Compound	Symmetry	Theory	Remark	Excess enthalpy over a mechanical mixture of Fdd2 GeSe2 and Fdd2 SnSe2 [meV atom⁻¹]
Sn5GeSe12	C2, #5	HSE	doubtful: it includes the strain energy of another functional's geometry	1.082